Simulation summary

DFT-PBEsol predicts that rhombohedral Y4La (space group R-3m) has a frequency of the lowest Γ-point optical mode (negative values denote imaginary frequencies) of 37.63 cm⁻¹. MACE-MPA-0 (machine-learned potential) predicts that TiVMo2N4 (space group P3m1) has a frequency of the lowest Γ-point optical mode (negative values denote imaginary frequencies) of 104.1 cm⁻¹. PET-OMat-S (machine-learned potential) predicts that hexagonal Nb4B2SnGe (space group P-6m2) has a frequency of the lowest Γ-point optical mode (negative values denote imaginary frequencies) of 88.70 cm⁻¹. PET-OMat-S (machine-learned potential) gives rhombohedral Co2VSi3 (space group R3m) a frequency of the lowest Γ-point optical mode (negative values denote imaginary frequencies) of 154.1 cm⁻¹. PET-OMAD-S (machine-learned potential) gives Cs2PdTe2 (space group Immm) a frequency of the lowest Γ-point optical mode (negative values denote imaginary frequencies) of 42.33 cm⁻¹. PET-OMat-S (machine-learned potential) gives tetragonal Ag3Zr2 (space group P4/nmm) a frequency of the lowest Γ-point optical mode (negative values denote imaginary frequencies) of 54.23 cm⁻¹. SevenNet-0 (machine-learned potential) predicts that Ag2CdSiSe2Te2 (space group Fmm2) has a frequency of the lowest Γ-point optical mode (negative values denote imaginary frequencies) of 26.55 cm⁻¹. DFT (LDA) gives monoclinic Zn4Pd2Ba3 (space group C2/m) a frequency of the lowest Γ-point optical mode (negative values denote imaginary frequencies) of 49.92 cm⁻¹. SevenNet-0 (machine-learned potential) predicts that hexagonal GaZr2C (space group P6_3/mmc) has a frequency of the lowest Γ-point optical mode (negative values denote imaginary frequencies) of 48.34 cm⁻¹. MEAM (force field) gives rhombohedral PtV4 (space group R-3m) a frequency of the lowest Γ-point optical mode (negative values denote imaginary frequencies) of 154.0 cm⁻¹. PET-MAD-S 1.6 (machine-learned potential) predicts that cubic Ag2YLa (space group Fm-3m) has a frequency of the lowest Γ-point optical mode (negative values denote imaginary frequencies) of 58.35 cm⁻¹. rVV10 gives rhombohedral PdPt3Se8 (space group R-3m) a frequency of the lowest Γ-point optical mode (negative values denote imaginary frequencies) of 74.74 cm⁻¹. PET-MAD-S 1.6 (machine-learned potential) gives hexagonal GaIr3Y2 (space group P6_3/mmc) a frequency of the lowest Γ-point optical mode (negative values denote imaginary frequencies) of 63.08 cm⁻¹. SevenNet-0+D3(BJ) (machine-learned potential) gives Sn3ZnO4 (space group Amm2) (remark: doubtful: it relaxed to a cell whose proportions differ from the given one's by over 8%) a frequency of the lowest Γ-point optical mode (negative values denote imaginary frequencies) of 10.11 cm⁻¹. DFT-PBEsol gives orthorhombic Au2CoLa5 (space group Pbam) a frequency of the lowest Γ-point optical mode (negative values denote imaginary frequencies) of 26.67 cm⁻¹. PET-OMAD-S (machine-learned potential) predicts that YZrAs (space group P4/nmm) has a frequency of the lowest Γ-point optical mode (negative values denote imaginary frequencies) of 112.6 cm⁻¹.